Computed values

full-Heusler Co2FeSn
functional: PBEsol+DMFT
largest lasting moment of a d shell in the paramagnet: 2.643 μB
largest instantaneous moment of a d shell: 2.810 μB

orthorhombic FeAl2 in Fddd
functional: PBEsol+DMFT
largest lasting moment of a d shell in the paramagnet: 0.090 μB
largest instantaneous moment of a d shell: 1.675 μB

WCrB2 in Amm2
functional: PBEsol+DMFT
largest lasting moment of a d shell in the paramagnet: 0.314 μB
largest instantaneous moment of a d shell: 1.899 μB
mass enhancement of the quasiparticles: 1.223

rhombohedral RhPt2Al4 in R-3m
functional: PBEsol+DMFT
largest lasting moment of a d shell in the paramagnet: 0.000 μB
largest instantaneous moment of a d shell: 1.116 μB
mass enhancement of the quasiparticles: 1.017

rhombohedral nickel monotelluride in R3m
functional: PBEsol+DMFT
largest lasting moment of a d shell in the paramagnet: 0.076 μB
largest instantaneous moment of a d shell: 0.989 μB
mass enhancement of the quasiparticles: 1.293

cubic Ti2CoGe in F-43m
functional: PBEsol+DMFT
largest lasting moment of a d shell in the paramagnet: 1.210 μB
largest instantaneous moment of a d shell: 1.955 μB

tetragonal Ni4Se3O in I-42m
functional: PBEsol+DMFT
largest lasting moment of a d shell in the paramagnet: 0.236 μB
largest instantaneous moment of a d shell: 1.018 μB
mass enhancement of the quasiparticles: 1.830

D019 Fe3Sn in P63/mmc, under biaxial strain of +1.2% in the (0001) plane
functional: PBEsol+DMFT
largest lasting moment of a d shell in the paramagnet: 1.933 μB
largest instantaneous moment of a d shell: 2.407 μB

MnZn2CoSe4 in P-42m, +1.5% uniaxial strain along [001], other dimensions held
functional: PBEsol+DMFT
largest lasting moment of a d shell in the paramagnet: 4.690 μB
largest instantaneous moment of a d shell: 4.722 μB

MnRuAs4 in P2/m
functional: PBEsol+DMFT
largest lasting moment of a d shell in the paramagnet: 1.279 μB
largest instantaneous moment of a d shell: 2.194 μB
mass enhancement of the quasiparticles: 2.582

tetragonal Ta2Co in I4/mcm
functional: PBEsol+DMFT
largest lasting moment of a d shell in the paramagnet: 0.076 μB
largest instantaneous moment of a d shell: 1.435 μB
mass enhancement of the quasiparticles: 1.076

hexagonal NiSn in P63/mmc, +1.5% strain applied along the [0001] axis
functional: PBEsol+DMFT
largest lasting moment of a d shell in the paramagnet: 0.059 μB
largest instantaneous moment of a d shell: 0.971 μB
mass enhancement of the quasiparticles: 1.217

CuAl2-type iron hemiboride, at 4 GPa
functional: PBEsol+DMFT
largest lasting moment of a d shell in the paramagnet: 0.991 μB
largest instantaneous moment of a d shell: 1.990 μB
mass enhancement of the quasiparticles: 2.319

B2 rhodium aluminide in Pm-3m, under biaxial strain of -3% in the (110) plane
functional: PBEsol+DMFT
largest lasting moment of a d shell in the paramagnet: 0.027 μB
largest instantaneous moment of a d shell: 1.109 μB
mass enhancement of the quasiparticles: 1.068

cubic In3VSe4 in I-43m
functional: PBEsol+DMFT
largest lasting moment of a d shell in the paramagnet: 0.000 μB
largest instantaneous moment of a d shell: 1.791 μB

hexagonal Mo2GaC in P63/mmc, lattice parameters set to Hf2GaC values
functional: PBEsol+DMFT
largest lasting moment of a d shell in the paramagnet: 0.165 μB
largest instantaneous moment of a d shell: 1.787 μB
mass enhancement of the quasiparticles: 1.134

In2CoNiSb2 in R3m, +1% biaxial strain in the (10-10) plane
functional: PBEsol+DMFT
largest lasting moment of a d shell in the paramagnet: 0.134 μB
largest instantaneous moment of a d shell: 1.359 μB
mass enhancement of the quasiparticles: 1.247

orthorhombic Ba2MnCo3Sb4 in C222
functional: PBEsol+DMFT
largest lasting moment of a d shell in the paramagnet: 3.166 μB
largest instantaneous moment of a d shell: 3.380 μB

trigonal Ti3V3C2N4 in P3m1
functional: PBEsol+DMFT
largest lasting moment of a d shell in the paramagnet: 1.016 μB
largest instantaneous moment of a d shell: 2.035 μB
mass enhancement of the quasiparticles: 1.638

HfNiPtPd in Pmmm, on the lattice of HfRhPtPd
functional: PBEsol+DMFT
largest lasting moment of a d shell in the paramagnet: 0.025 μB
largest instantaneous moment of a d shell: 1.007 μB
mass enhancement of the quasiparticles: 1.134

orthorhombic MnAlSn in Pnma, under biaxial strain of +0.8% in the (001) plane
functional: PBEsol+DMFT
largest lasting moment of a d shell in the paramagnet: 0.664 μB
largest instantaneous moment of a d shell: 2.017 μB

cubic LuNi4Al in F-43m
functional: PBEsol+DMFT
largest lasting moment of a d shell in the paramagnet: 0.082 μB
largest instantaneous moment of a d shell: 1.018 μB
mass enhancement of the quasiparticles: 1.424

tetragonal Au2Ni2SnSb in I4mm
functional: PBEsol+DMFT
largest lasting moment of a d shell in the paramagnet: 0.122 μB
largest instantaneous moment of a d shell: 0.965 μB
mass enhancement of the quasiparticles: 1.355

tetragonal Mn2AgAl3 in P4/mmm
functional: PBEsol+DMFT
largest lasting moment of a d shell in the paramagnet: 2.117 μB
largest instantaneous moment of a d shell: 2.666 μB